Computed values

In2B2AsP3 [P3m1]; DFT (PBEsol); formation energy: 0.06 eV per atom
Ti₆Mn₄FeRu [I4/mmm, no. 139]; optB88-vdW (remark: doubtful: it includes the strain energy of another functional's geometry); formation energy: -0.41 eV per atom
TiRh4Zn2Al [P4/mmm]; DFT (PBEsol); formation energy: -0.80 eV per atom
CdSnZn₂Te₄ [C2/m, no. 12]; AM05 (remark: doubtful: it includes the strain energy of another functional's geometry); formation energy: -0.22 eV per atom
ZnScInSSe₃ [P1, no. 1]; WC (remark: doubtful: it includes the strain energy of another functional's geometry); formation energy: -0.88 eV per atom
AuAlTe2 [R-3m]; PET-OMat-S+D3(BJ) (machine-learned potential); formation energy: -0.14 eV per atom
kiddcreekite Cu₆SnWS₈; DFT (r2SCAN); formation energy: -0.51 eV per atom
ZnInAlTe₄ [I-4, no. 82]; hybrid DFT (HSE06); formation energy: -0.55 eV per atom
CaIn₂GaAl [I-4m2, no. 119]; hybrid DFT (HSE06); formation energy: -0.20 eV per atom
YPt3P [P4mm]; hybrid DFT (HSE06) (remark: doubtful: it includes the strain energy of another functional's geometry); formation energy: -1.19 eV per atom
CaTa₂O₆ [Imm2, no. 44]; DFT (PBEsol); formation energy: -3.02 eV per atom
BiSbAlS₄I [Cm, no. 8]; DFT-LDA (remark: doubtful: it includes the strain energy of another functional's geometry); formation energy: -0.71 eV per atom